Calculated properties

r2SCAN molecular dynamics predicts that one impact of a neutral 25 eV Ne atom on Si(100)-(2×1), with one Cl on each dimer atom (incident along the normal, on a line that passes 1.91 Å from Si 1.2 Å below the top and 0.14 Å from Si 2.5 Å below the top, slab at 0 K, depths below the host's highest atom, negative above it) (remark: one trajectory, not a mean) has an E_kin of the slab at 26.2 fs of 0.03 eV, an E_kin of the slab at 30.7 fs of 0.16 eV, an E_kin of the slab at 37.3 fs of 5.18 eV, an E_kin of the slab at 61.6 fs of 15.96 eV, an E_kin of the slab at 120.2 fs of 4.56 eV and an E_kin of the slab at 225.2 fs of 5.69 eV.